Within rev-vdW-DF2, SiH3F* → SiH3* + F* on Si/Ti-terminated Ti5Si3(0001) (remark: the program warned about an electronic state; it probably has a faster way to split) is found to have a stretched F-Si bond length in the TS geometry (bond breaking) of 2.13 Å, an imaginary frequency of the transition state (magnitude, rigid slab) of 166 cm^-1, a q_ads(TS), net Bader charge of -1.16 e and a ΔZPE‡ (forward) of -0.04 eV.